{"compound": "tetragonal Al5Fe", "space_group": "I4/mcm", "method": "HSE", "density of states N(E) averaged over approximately EF ± 0.4 eV [states/eV per atom]": 0.425}
{"compound": "tetragonal MoNTa", "space_group": "P4/nmm", "method": "TASK", "density of states N(E) averaged over approximately EF ± 0.4 eV [states/eV per atom]": 0.259}
{"compound": "tetragonal RuSiY", "space_group": "P4/nmm", "system": "Ru-site Ti, 1 in 8", "method": "optB86b-vdW", "density of states N(E) averaged over approximately EF ± 0.4 eV [states/eV per atom]": 0.740}
{"compound": "monoclinic Ge6Mo9W", "space_group": "C2", "method": "GGA-PBEsol", "density of states N(E) averaged over approximately EF ± 0.4 eV [states/eV per atom]": 0.682}
{"compound": "monoclinic AgCu3Pd6Sb2", "space_group": "Cm", "method": "HSE", "density of states N(E) averaged over approximately EF ± 0.4 eV [states/eV per atom]": 0.284}
{"compound": "monoclinic AsP5Y6", "space_group": "C2/m", "method": "SCAN+rVV10", "density of states N(E) averaged over approximately EF ± 0.4 eV [states/eV per atom]": 0.077}
{"compound": "Nb4RuRhAl6", "space_group": "P-3m1", "method": "SCAN", "remark": "doubtful: the average over energy may be far from the value at the Fermi level itself, and can even change the other way", "density of states N(E) averaged over approximately EF ± 0.4 eV [states/eV per atom]": 0.553}
{"compound": "Ta2WVS8", "space_group": "P-6m2", "system": "Br substituting for S (site 4 of 4), 1 in 24", "method": "rVV10", "density of states N(E) averaged over approximately EF ± 0.4 eV [states/eV per atom]": 0.526, "electron spin polarization in an energy window around EF [%]": -9.64, "maximum local spin moment [μB]": 0.872}
{"compound": "Hf2Ti3Si4", "space_group": "P21/c", "method": "r²SCAN+SOC", "density of states N(E) averaged over approximately EF ± 0.4 eV [states/eV per atom]": 0.562}
{"compound": "tetragonal C3HfTi2", "space_group": "I4/mmm", "system": "neutral Hf monovacancy, 30-atom cell", "method": "GGA-PBEsol", "density of states N(E) averaged over approximately EF ± 0.4 eV [states/eV per atom]": 0.260}
{"compound": "rhombohedral Al2C3HfTi4", "space_group": "R3m", "system": "Al-site Sn (next to 6 Al, 3 Hf and 3 Ti), 1 in 8", "method": "GGA-PBEsol", "density of states N(E) averaged over approximately EF ± 0.4 eV [states/eV per atom]": 0.331}
{"compound": "Ti4N3", "space_group": "R-3m", "system": "O substituting for N (site 2 of 2), 1 in 12", "method": "r²SCAN", "remark": "doubtful: the average over energy may be far from the value at the Fermi level itself, and can even change the other way", "density of states N(E) averaged over approximately EF ± 0.4 eV [states/eV per atom]": 0.455}
{"compound": "tetragonal AuMg5Zn2", "space_group": "I4/mcm", "system": "Au-site Hg, 12.5% Hg", "method": "r²SCAN+SOC", "density of states N(E) averaged over approximately EF ± 0.4 eV [states/eV per atom]": 0.300}
{"compound": "tetragonal Ir3MgSb4Sr2", "space_group": "P-4m2", "system": "neutral Sr monovacancy, 30-atom cell", "method": "r²SCAN", "density of states N(E) averaged over approximately EF ± 0.4 eV [states/eV per atom]": 0.536}
{"compound": "tetragonal Co3Ga2Li", "space_group": "P4/mmm", "method": "r²SCAN", "remark": "doubtful", "density of states N(E) averaged over approximately EF ± 0.4 eV [states/eV per atom]": 0.569, "electron spin polarization in an energy window around EF [%]": -41.93, "Hill-averaged shear modulus GH [GPa]": 42.25, "VRH Young's modulus [GPa]": 114.5, "stiffness matrix element C11 [GPa]": 139.4, "stiffness matrix element C12 [GPa]": 133.6}
{"compound": "tetragonal B2Co2Mg", "space_group": "I4/mmm", "system": "Mg-site Li, 1 in 5", "method": "r²SCAN", "density of states N(E) averaged over approximately EF ± 0.4 eV [states/eV per atom]": 0.416}
{"compound": "orthorhombic Ag2CoSc3", "space_group": "Cmmm", "method": "HSE", "density of states N(E) averaged over approximately EF ± 0.4 eV [states/eV per atom]": 0.535}
{"compound": "orthorhombic InSY3", "space_group": "Cmcm", "method": "r²SCAN", "density of states N(E) averaged over approximately EF ± 0.4 eV [states/eV per atom]": 0.699}
{"compound": "triclinic AlCu2Mg9Pd4", "space_group": "P1", "system": "far pair", "method": "r²SCAN", "density of states N(E) averaged over approximately EF ± 0.4 eV [states/eV per atom]": 0.326}
{"compound": "tetragonal AlAu5Mg", "space_group": "P4/mmm", "system": "Au-site In (12-fold site), 1 in 20", "method": "mBEEF", "remark": "doubtful", "density of states N(E) averaged over approximately EF ± 0.4 eV [states/eV per atom]": 0.260}
{"compound": "spinel Mg2O4V", "system": "Mg-site Ta, 1 in 8", "method": "HSE", "density of states N(E) averaged over approximately EF ± 0.4 eV [states/eV per atom]": 0.081, "electron spin polarization in an energy window around EF [%]": 100, "total spin magnetic moment of the cell [μB]": 7, "maximum local spin moment [μB]": 1.567}
{"compound": "monoclinic HfPdSi", "space_group": "P21/m", "method": "r²SCAN", "density of states N(E) averaged over approximately EF ± 0.4 eV [states/eV per atom]": 0.281}
{"compound": "rhombohedral In3Mg2S8Ti", "space_group": "R-3m", "method": "HSE", "density of states N(E) averaged over approximately EF ± 0.4 eV [states/eV per atom]": 0.000, "maximum local spin moment [μB]": 0.872}
{"compound": "rhombohedral Pt2Te3", "space_group": "R-3c", "system": "Pt-site Sb, 1 in 12", "method": "HSE", "density of states N(E) averaged over approximately EF ± 0.4 eV [states/eV per atom]": 0.413}